Calculated properties

- amorphous oxide with a metal composition of In:Ga:Zn = 1:3:6, O atom (bonded to 1 In, 1 Ga and 2 Zn; 2.45 Å from the defect) at an O vacancy holding one H (charge +1; as H on metal; the missing O was bonded to 2 Ga and 2 Zn; nearest metals Ga at 1.8 Å, Ga at 2.3 Å, Zn at 2.3 Å, Zn at 2.5 Å and Zn at 3.2 Å): DFT-r2SCAN (remark: such values missed their lab check; a learned potential made the glass) C_Q (e²qQ/h) of ¹⁷O 3.71 MHz, asymmetry η$_Q$ of the quadrupole coupling tensor 0.52
- amorphous InGaZnO4 (cooled at 3 K/ps), O atom (bonded to 2 Ga and 1 Zn; 3.73 Å from the defect) at interstitial H (charge -1; as H on metal; nearest metals In at 1.8 Å, Ga at 1.9 Å, Ga at 2.5 Å, Ga at 2.8 Å and In at 3.8 Å): HSE06 on r2SCAN geometries (remark: such values missed their lab check; a learned potential made the glass; usually not the lowest form at this charge; includes a lasting rearrangement of the glass) C_Q (e²qQ/h) of ¹⁷O 3.24 MHz
- amorphous oxide with a metal composition of In:Ga:Zn = 2:1:1, O atom (bonded to 1 In and 2 Ga; 3.70 Å from the defect) at interstitial H (charge +1; as a hydroxyl; nearest metals Zn at 2.3 Å, Zn at 2.3 Å, In at 2.6 Å, Ga at 2.8 Å and In at 3.0 Å): DFT-r2SCAN (remark: such values missed their lab check; a learned potential made the glass) C_Q (e²qQ/h) of ¹⁷O 5.72 MHz, asymmetry η$_Q$ of the quadrupole coupling tensor 0.11